DFT results

Compound & Space group & System & Theory & Remark & Result \\
\hline
β-Ga2O3 & C2/m & F on O's site next to Mg on Ga's site, in its lowest form at each charge & HSEsol & not checked against measurements & relaxation volume in charge state +1 with the Fermi level at the valence band maximum 4.5 Å^3; ΔV$_{rel}$ (q = +1, E$_{F}$ = E$_{C}$) 11.6 Å^3 \\
the gas-phase reaction Rh(iPr-amd)(CO)2 + H2 → RhH(CO)2 + HiPr-amd & - & iPr-amd: N,N'-diisopropylacetamidinato & transition-state theory on r²SCAN-D4//PBE0-D3(BJ) & not checked against measurements; the saddle lies below the separated products; oxidative addition wasn't searched & log10(k′/s⁻¹), with k′ the pseudo-first-order rate constant at 100 Pa co-reactant and 200 °C -5.2; log10(k′/s⁻¹), with k′ the pseudo-first-order rate constant at 100 Pa co-reactant and 300 °C -3.6; log10(k′/s⁻¹), with k′ the pseudo-first-order rate constant at 100 Pa co-reactant and 400 °C -2.5 \\
amorphous MgSiO3 & - & reaction Si-O + HF → Si-F + H-O of one molecule with one Si-O bond, at one 1.59 Å bond picked for a low transition state, with the attacked Si bonded to 4 O, and the leaving O to 1 Si and 2 Mg at angles of 90° and 135° to the bond & rev-vdW-DF2 on r²SCAN+rVV10 geometries & barely checked against measurements; a learned potential made the glass; other bonds change too; probably about 0.2 eV too low, to judge by coupled cluster on molecules; the search is unsure in glasses with a metal; the highest of 2 saddles; the attacked bond doesn't fully break; counted from a lower form of the glass & transition-state energy relative to the gas-phase molecule and pristine glass -0.17 eV \\
CH3 adsorbed on Al-terminated γ-TiAl(110) & - & - & rev-vdW-DF2 & this method missed its lab check on binding energies & ΔG$_{ads}$ (harmonic approximation, 200 °C, 10 Pa) -0.74 eV; ΔG$_{ads}$ (harmonic approximation, 300 °C, 10 Pa) -0.52 eV; ΔG$_{ads}$ (harmonic approximation, 400 °C, 10 Pa) -0.31 eV \\
tetragonal Ge$_{2}$Rh$_{2}$Sr & I4/mmm & r2SCAN structure & LAK & - & resistivity–mean free path product for transport along a, constant-λ approximation 24.3 ×10⁻¹⁶ Ω m²; (ρ₀λ)_c, constant mean free path 16.7 ×10⁻¹⁶ Ω m²; product of bulk resistivity and electron mean free path ρ$_{0λ}$ (constant λ, conductivity averaged over directions) 21.1 ×10⁻¹⁶ Ω m² \\
AB-type thermal ALD process (A = TiF$_{4}$, B = SiH$_{2}$Cl$_{2}$) for TiSi$_{2}$ on Si-terminated TiSi$_{2}$(111) in the C54 structure & - & doses: 10 Pa for 2 s then 100 Pa for 10 s, with 5 s purges & a mean-field microkinetic model on r²SCAN+rVV10//rev-vdW-DF2 (worse than guessing on published processes) & this model missed its lab check; some by-products' volatility is assumed; saturation is unsure, as dense layers rebuild the surface; a dose's limit may be the assumed depth at some temperatures; near this end, the outcome rests on a by-product's vapour pressure, which is very unsure & upper edge of the ALD window within the scanned range of 50 to 400 °C 400 °C \\
an isolated pair of neutral Ru and Re atoms & - & lowest electronic state found, relative to the separate atoms & scalar-relativistic ωB97M-V & not checked against measurements; lacks spin-orbit coupling, which matters here & interatomic potential energy U(r) at r = 1.1 Å 135.9 eV; interatomic potential energy U(r) at r = 1.2 Å 80.25 eV; interatomic potential energy U(r) at r = 1.3 Å 46.28 eV; interatomic potential energy U(r) at r = 1.4 Å 25.61 eV; interatomic potential energy U(r) at r = 1.5 Å 13.23 eV; interatomic potential energy U(r) at r = 1.6 Å 6.009 eV \\
rutile tin(IV) oxide & P4$_{2}$/mnm & Ta$_{Sn}$ center, charge +1 & r²SCAN + T-matrix & not checked against measurements; the defect's scattering is probably a little low; a weak resonance can come from the cell's size & ν$_{res}$ for phonon scattering 2.4 THz \\
gaseous NH2I⁻ & - & doublet, in loosely held pieces, anion of: iodoamine & ωB97X-D3(BJ) & - & zero-point energy correction 0.557 eV \\
O adatom on Ru(10$\bar{1}$5) at an initial EtCp coverage of 1.8 nm⁻² & - & 1.69 nm² cell & optB88-vdW//rev-vdW-DF2 & the same calculation in rev-vdW-DF2 missed its lab check on clean surfaces; the clean surface's cell may differ in width & change in E$_{ads}$ with respect to the pristine surface (positive = less strongly bound) -0.18 eV \\
α-cristobalite SiO$_{2}$(101) with 4.9 Q3 silanols (single Si-OH) per nm² & - & reaction O-HfI3* + NH3 → O-HfI2(NH2)* + HI (co-reactant's ligand exchange; following O-H* + HfI4 → O-HfI3* + HI; the grafted Hf is bonded to one O and one OH of the surface), 1.63 nm² cell & r²SCAN+rVV10 & - & transition-state interatomic distance of the Hf–N bond made in the reaction 2.11 Å; transition-state interatomic distance of the H–O bond made in the reaction 1.10 Å; transition-state interatomic distance of the H–I bond made in the reaction 1.73 Å; TS bond length of the N–H bond that is cleaved 1.44 Å; TS bond length of the O–H bond that is cleaved 1.54 Å; TS bond length of the Hf–I bond that is cleaved 4.21 Å \\
reaction N2H4* → 2 NH2* on Ir(111) precovered with 1.9 (MeCp) per nm² & - & 1.61 nm² cell & RPBE//rev-vdW-DF2 & any barrier to entering the layer is left out & E$_{TS}$ − E(gas-phase reactant) 0.18 eV \\
first intermediate in the aqueous cleavage of the Si-N bond of Si(NH2)2-NH in the ring Si(NH2)2NH(SiH2NH)2 (a cluster model of silicon nitride) by water (helped by H3PO4) & - & 3 further explicit waters, etchant at 1 mol/L, associative path; at this point: adduct & B3LYP-D4/C-PCM & - & d(Si–N) for the bond to the leaving group 1.722 Å; Si-O bond length (entering group) 1.988 Å; angle between the newly formed bond and the leaving-group bond 89 deg \\
gallium(III) antimonide (GaSb) & - & W$_{Ga}$ center & DD-RSH-CAM & - & distance between W and its nearest neighbor Sb in the +1 charge state 2.65 Å; W off-site displacement, q = +1 0.12 Å; distance between W and its nearest neighbor Sb in the 0 charge state 2.65 Å; W off-site displacement, q = 0 0.07 Å; distance between W and its nearest neighbor Sb in the -1 charge state 2.58 Å; W off-site displacement, q = -1 0.01 Å \\
a-Al$_{2}$O$_{3}$ (7.2 OH/nm²) & - & reaction O-[C10H23Si]* + MoCl5 → O-MoCl4* + [C10H23Si]Cl at a full inhibitor layer of (dimethylamino)dimethyl(octyl)silane (bound by SiMe2(nOct)(NMe2) + H* → SiC10H23* + C2H7N; 2.7 per nm²), less one molecule per cell,, 1.11 nm² cell & rev-vdW-DF2//r²SCAN+rVV10 & not checked against measurements; an unconfirmed saddle; energies may be too low, as the slab itself rearranged; one patch of a glass that a learned potential made; the slab has a lower form & transition-state energy referenced to the reactants at infinite separation 0.25 eV; energy barrier with respect to the adsorbed state 1.00 eV \\
gaseous MoOClI & - & name: chloroiodooxomolybdenum & ωB97M-V//ωB97X-D3(BJ) & not checked against measurements; probably a little low, as the bonds to iodine come out too short & vertical electron affinity 2.22 eV; VDE of the anion 2.39 eV \\
β-brass (CuZn) & Pm-3m & r2SCAN structure & r2SCAN & - & ρ₀λ product (constant mean free path approximation) 7.12 ×10⁻¹⁶ Ω m² \\
intermediate in the aqueous cleavage of the Si-N bond of Si(OSiH3)2(OH)-NHSiH3 (a cluster model of silicon oxynitride) by HF2⁻ & - & 3 further explicit waters, etchant at 1 mol/L, associative path; at this point: adduct & B3LYP-D4/C-PCM & - & d(Si–N) for the bond to the leaving group 1.993 Å; Si-F bond length (entering group) 1.714 Å; angle between the newly formed bond and the leaving-group bond 175 deg \\
bixbyite diindium trioxide & Ia$\bar{3}$ & Ga$_{In}$-v$_{In}$, charge 0, spin 1/2, on the In site with 6 O at a mean 2.19 Å and the In site with 6 O at a mean 2.19 Å, about C1 symmetry, nucleus: In with 6 O at 2.10 to 2.47 Å, 3.33 Å from the atom with the most spin & r²SCAN on HSE06 geometries & - & quadrupolar coupling constant C$_{Q}$ of ¹¹⁵In 269 MHz; Voronoi spin population of the atom -0.001 electrons \\
Cl_i defect in amorphous In-Zn oxide, cation ratio In:Zn = 1:2 & - & at a site where it rests at charge -1 as a chloride ion, with Cl bonded to In at 2.64 Å, Zn at 2.82 Å, In at 2.89 Å, Fermi level at the conduction band minimum, against ½Cl2 & r2SCAN & a learned potential made the glass; not checked against measurements; one site in one model & E$_{form}$, charge state -1 -0.78 eV \\
wurtzite GaN with 25% Mg and 12.5% Ta on the cation sublattice & - & stress-free, one quasi-random Ga30Mg12Ta6N48 cell, lowest unconstrained path found for polarization reversal in 48 formula units & LDA & not checked against measurements & polarisation switching barrier 78.8 meV per formula unit \\
Si–N bond cleavage in SiH$_{2}$(NH$_{2}$)–NHSiH$_{3}$ (cluster model of H-rich nitride or polysilazane) by HF with H$_{3}$O⁺ in aqueous solution & - & 3 further explicit waters, etchant at 1 mol/L, its parts already together, associative path & ωB97M-V/C-PCM//B3LYP-D4 & this method missed its lab check; the change with temperature is unreliable; probably overstates the barrier, as another protonated group would leave first; ωB97M-V's Si-N barriers are far below those from measured etch rates & log10 of the reaction rate per bond in 1/s from the Eyring equation at 80 °C with the preassociated etchant complex at 1 M 9.6 \\
the aqueous cleavage of the Sc-N bond of Sc(OH)2(H2O)-NHSc(OH)2(H2O) (a cluster model of ScN) by F⁻ & - & 3 further explicit waters, etchant at 1 mol/L, a path on which the metal first binds the new group & ωB97M-V/SMD//B3LYP-D4 & this method missed its lab check; includes the metal's uptake of water; the metal may hold too few waters; forms with a further bridge, which can be much lower, were left out & ΔE$_{elec}$ of the reactant complex vs. separated reactants -131.1 kJ mol⁻¹; electronic energy of TS1 (Sc–F bond formation) relative to the isolated reactants -115.0 kJ mol⁻¹; electronic energy of the uncleaved intermediate with a new non-water group attached to the metal, relative to the sum of the isolated reactant energies -175.0 kJ mol⁻¹; electronic energy of the second transition state (Sc–N bond breaking with hydrogen transfer) with respect to the isolated reactants -125.4 kJ mol⁻¹; electronic energy of the product complex relative to the isolated reactants -205.3 kJ mol⁻¹ \\
SiI$_{4}$(a) → SiI$_{3}$(a) + I(a) on the Si-terminated (112) face of the tetragonal polymorph of MoSi$_{2}$ & - & - & harmonic transition-state theory on RPBE//rev-vdW-DF2 & the saddle is mainly another motion than the bond's breaking & log10 of the site-normalized backward rate constant in s⁻¹ at unit coverages, 300 °C 2.0; log10 of the probability of reaction per surface impingement from the gas at 300 °C -3.4 \\